Computed values

Formula; Space group; Case; Theory; Remark; Result
Pd4Au2Cu5; C2/m; (100) surface, 19.2 Å film; r2SCAN+SOC; -; calculated bandgap 0.0 eV
monoclinic Pd₈Au₃; C2/m, #12; -; MACE-MPA-0 (machine-learned potential); -; compression modulus 145 GPa
Y2CI2; -; Hf substituting for Y in a sheet, 1 in 14; vdW-DF2; doubtful; electron work function 4.6 eV
rhombohedral CsRb₄I₅(112̄0) surface; R3̄m, #166; 7.8 Å thick film; SG4; -; EA 1.6 eV
tetragonal Ti₆Ga₂C; P4/mmm, #123; -; HISS; -; average DOS within approximately ±0.4 eV of the Fermi level 0.607 states/eV per atom
tetragonal Fe₅PtPd₄(110) surface; P4/mmm, #123; 7.6 Å thick film; HISS; doubtful: the run may have ended in a false, metastable or unconverged electronic or spin state; magnetic moment per atom 1.9 Bohr magnetons per atom
Fe2AgS3; -; (001) film, about 11 Å thick, with Te for the outermost S; LDA; -; magnetic moment per atom 0.3 Bohr magnetons per atom
TiCu3Al2; P63/mmc; (10-10) surface, 10.6 Å film; r2SCAN; -; electron work function 4.4 eV